Compound; Symmetry; Method; Result
VCrIrPt; Pmmm, No. 47; r2SCAN; "number of electrons in occupied 3d states per V atom 3.8; occupied V 3d band center relative to the Fermi level -2.02 eV; number of electrons in occupied 3d states per Cr atom 5.0; occupied Cr 3d band center relative to the Fermi level -2.03 eV; number of electrons in occupied 5d states per Ir atom 8.0; occupied Ir 5d band center relative to the Fermi level -3.24 eV"
Sc₄AlN₂S; P6̄m2, No. 187; r2SCAN; "number of electrons in occupied 3p states per S atom 4.8; occupied S 3p band center relative to the Fermi level -4.73 eV"
Pt₃CuZn; C2/c, No. 15; r2SCAN; "number of electrons in occupied 5d states per Pt atom 9.2; occupied Pt 5d band center relative to the Fermi level -3.17 eV; number of electrons in occupied 3d states per Cu atom 9.7; occupied Cu 3d band center relative to the Fermi level -2.51 eV; number of electrons in occupied 3d states per Zn atom 10; occupied Zn 3d band center relative to the Fermi level -7.22 eV"
CrV(PO4)2; P1; r2SCAN+U; "number of electrons in occupied 2p states per O atom 5.0; normalized first moment of the occupied O 2p projected density of states about the VBM -4.79 eV"
C₅H₇N₅O₆; P1̄, No. 2; r2SCAN+rVV10; "number of electrons in occupied 2p states per N atom 3.3; normalized first moment of the occupied N 2p projected density of states about the VBM -6.50 eV"
Sc₃Ga₂Al₄; C2/m, No. 12; r2SCAN; "number of electrons in occupied 3d states per Sc atom 2.0; occupied Sc 3d band center relative to the Fermi level -1.80 eV; number of electrons in occupied 4s states per Ga atom 1.0; occupied Ga 4s band center relative to the Fermi level -7.29 eV; number of electrons in occupied 4p states per Ga atom 2.4; occupied Ga 4p band center relative to the Fermi level -3.28 eV"
C₇H₆S₅; P1̄, No. 2; r2SCAN+rVV10; "number of electrons in occupied 2p states per C atom 3.2; number of electrons in occupied 1s states per H atom 0.6; normalized first moment of the occupied H 1s projected density of states about the VBM -5.65 eV; number of electrons in occupied 3p states per S atom 4.0; normalized first moment of the occupied S 3p projected density of states about the VBM -4.44 eV"
CuIn₄AlSe₈; P4̄2m, No. 111; r2SCAN+rVV10; "number of electrons in occupied 3d states per Cu atom 9.8; normalized first moment of the occupied Cu 3d projected density of states about the VBM -1.20 eV; number of electrons in occupied 5s states per In atom 1.0; normalized first moment of the occupied In 5s projected density of states about the VBM -6.39 eV; number of electrons in occupied 5p states per In atom 1.6; number of electrons in occupied 3p states per Al atom 1.7"
half-Heusler TaCoSn; -; r2SCAN; "number of electrons in occupied 5d states per Ta atom 4.0; normalized first moment of the occupied Ta 5d projected density of states about the VBM -1.87 eV; number of electrons in occupied 3d states per Co atom 8.0; normalized first moment of the occupied Co 3d projected density of states about the VBM -1.45 eV; number of electrons in occupied 5s states per Sn atom 1.3; normalized first moment of the occupied Sn 5s projected density of states about the VBM -7.77 eV"
V₂Re; I4/mmm, No. 139; r2SCAN; "number of electrons in occupied 3d states per V atom 3.9; occupied V 3d band center relative to the Fermi level -1.80 eV; number of electrons in occupied 5d states per Re atom 6.0; occupied Re 5d band center relative to the Fermi level -2.80 eV"
Nb₂NiGe; P2₁/m, No. 11; r2SCAN; "number of electrons in occupied 4p states per Ge atom 3.0; occupied Ge 4p band center relative to the Fermi level -3.60 eV"
MgInAlF₆; P312, No. 149; r2SCAN; "number of electrons in occupied 5s states per In atom 1.9; normalized first moment of the occupied In 5s projected density of states about the VBM -0.79 eV; number of electrons in occupied 5p states per In atom 0.3; normalized first moment of the occupied In 5p projected density of states about the VBM -4.52 eV; number of electrons in occupied 3p states per Al atom 0.5; normalized first moment of the occupied Al 3p projected density of states about the VBM -5.53 eV"
LiPbUS₄; Imma, No. 74; r2SCAN; "number of electrons in occupied 3p states per S atom 4.6; normalized first moment of the occupied S 3p projected density of states about the VBM -2.19 eV"
Zr₂Nb₃Ge₄; P2₁/c, No. 14; r2SCAN; "number of electrons in occupied 4d states per Zr atom 3.1; occupied Zr 4d band center relative to the Fermi level -2.60 eV; number of electrons in occupied 4d states per Nb atom 4.4; occupied Nb 4d band center relative to the Fermi level -2.75 eV; number of electrons in occupied 4s states per Ge atom 1.2; occupied Ge 4s band center relative to the Fermi level -9.75 eV"
Pt₆CuZn₁₀; P3̄1m, No. 162; r2SCAN; "number of electrons in occupied 5d states per Pt atom 9.4; occupied Pt 5d band center relative to the Fermi level -3.41 eV; number of electrons in occupied 3d states per Cu atom 9.8; occupied Cu 3d band center relative to the Fermi level -2.45 eV; number of electrons in occupied 3d states per Zn atom 10; occupied Zn 3d band center relative to the Fermi level -7.48 eV"
Mn₃Cr₂V(PO₄)₆; P1, No. 1; r2SCAN+U; "number of electrons in occupied 3p states per P atom 1.0; normalized first moment of the occupied P 3p projected density of states about the VBM -6.82 eV; number of electrons in occupied 2p states per O atom 5.0; normalized first moment of the occupied O 2p projected density of states about the VBM -4.66 eV"